1. GaScO3 [#148], holes: HSE06+SOC thermoelectric power at 900 K and a carrier density of 1e+18 cm⁻³ 890 uV/K, thermoelectric power at 900 K and a carrier density of 1e+19 cm⁻³ 692 uV/K, thermoelectric power at 900 K and a carrier density of 1e+20 cm⁻³ 494 uV/K, thermoelectric power at 900 K and a carrier density of 1e+21 cm⁻³ 296 uV/K
2. AuNbP2O8 [#12], electrons: r2SCAN+SOC thermoelectric power at 600 K and a carrier density of 1e+18 cm⁻³ -687 uV/K, thermoelectric power at 600 K and a carrier density of 1e+19 cm⁻³ -489 uV/K, thermoelectric power at 600 K and a carrier density of 1e+20 cm⁻³ -297 uV/K, thermoelectric power at 600 K and a carrier density of 1e+21 cm⁻³ -152 uV/K
3. BiYO4 [#14]: DFT (r2SCAN) frequency of the highest polar LO mode 678 cm-1
4. SrO [#194]: DFT (r2SCAN) square root of the c-axis mean-square displacement (MSD) of Sr at 298 K 0.078 angstrom, root mean square atomic displacement (Sr, ⊥ c, 298 K) 0.076 angstrom, square root of the c-axis mean-square displacement (MSD) of O at 298 K 0.085 angstrom, root mean square atomic displacement (O, ⊥ c, 298 K) 0.089 angstrom
5. AgCd2AlO4 [I-42m], electrons: r2SCAN+SOC (remark: The undoped crystal's own electrons and holes change the coefficient by 10 μV/K or more up to 10¹⁸ per cm³ at 300 K, up to 10¹⁹ at 600 K and up to 10¹⁹ at 900 K, and the second set's often at heavier doping and lower temperature too. Those values hang on the gap, and on giving electrons and holes the same relaxation time. r2SCAN usually makes a gap too narrow. HSE06 gives these bands a gap of 1.34 eV) thermoelectric power at 600 K and a carrier density of 1e+18 cm⁻³ -160 uV/K, thermoelectric power at 600 K and a carrier density of 1e+19 cm⁻³ -166 uV/K, thermoelectric power at 600 K and a carrier density of 1e+20 cm⁻³ -72 uV/K
6. Mo9Se11 [#176], temperature: 300 K: DFT (r2SCAN) median vg (heat carriers, highest-κ direction) 1.8 km s⁻¹, median relaxation time of heat-carrying phonons along the highest-κ direction 26 ps
7. Ge2SbS3 [#11]: r2SCAN+rVV10 (remark: without LO-TO splitting) highest-frequency Γ mode without LO–TO splitting 363 cm-1
8. Nd4Si2O7Se3 [#141]: DFT (r2SCAN) square root of the c-axis mean-square displacement (MSD) of Nd at 298 K 0.072 angstrom, root mean square atomic displacement (Nd, ⊥ c, 298 K) 0.079 angstrom, square root of the c-axis mean-square displacement (MSD) of Si at 298 K 0.072 angstrom, root mean square atomic displacement (Si, ⊥ c, 298 K) 0.063 angstrom, square root of the c-axis mean-square displacement (MSD) of O at 298 K 0.085 angstrom, root mean square atomic displacement (O, ⊥ c, 298 K) 0.092 angstrom
9. BeCdSn2P4 [I-4], electrons: HSE06+SOC thermoelectric power at 600 K and a carrier density of 1e+18 cm⁻³ -514 uV/K, thermoelectric power at 600 K and a carrier density of 1e+19 cm⁻³ -320 uV/K, thermoelectric power at 600 K and a carrier density of 1e+20 cm⁻³ -154 uV/K, thermoelectric power at 600 K and a carrier density of 1e+21 cm⁻³ -96 uV/K
10. half-Heusler CoTiSb: DFT (r2SCAN) stiffness matrix element C11 290 GPa, stiffness matrix element C12 87.2 GPa, stiffness matrix element C44 75.4 GPa
11. cristobalite-like GeSe2 [#122]: r2SCAN+rVV10 specific heat c at T = 300 K 0.306 J g⁻¹ K⁻¹
12. RbMo3Se3 [P63/m], holes: HSE06+SOC thermoelectric power at 600 K and a carrier density of 1e+18 cm⁻³ -2 uV/K, thermoelectric power at 600 K and a carrier density of 1e+19 cm⁻³ -1 uV/K, thermoelectric power at 600 K and a carrier density of 1e+20 cm⁻³ 2 uV/K